Computed values

In2TlAl2Sb5 (Imm2), at 6 gigapascals | r²SCAN (remark: without LO-TO splitting) | highest zone-center phonon: 349 cm-1
Ti4HfC4 (I4/m) | MACE-MPA-0 (machine-learned potential) | elastic constant C44: 142.4 GPa | Poisson's ratio (Hill average): 0.223 | longitudinal speed of sound in a polycrystal: 8.077 km/s | transverse speed of sound in a polycrystal: 4.822 km/s | elastic Debye temperature: 698.8 K
Mg5ZnSe6 (Cm) | r²SCAN | mean electronic relative permittivity: 4.549 | long-wavelength refractive index (mean over directions): 2.133
YScIn2N4 (Pmm2), -3% uniaxial deformation along [001] | r²SCAN | longest distance from N to its first shell of neighbours: 2.391 Å | mean transverse strain: 0.724 %